Calculated properties

Q: What does HSE06 give for a defect pair of an As antisite on the Ga site and Te replacing As (AsGa–TeAs) in GaAs (charge 0, spin 1/2, about C3v symmetry, nucleus: As with 4 Ga at 2.45 to 2.46 Å, 6.15 Å from the atom with the most spin, mean of 6 alike) (remark: rough, as it's sensitive to the k-mesh)?
A: The eQV_zz/h at the ⁷⁵As nucleus is 5.45 MHz and the EFG asymmetry parameter η is 0.42.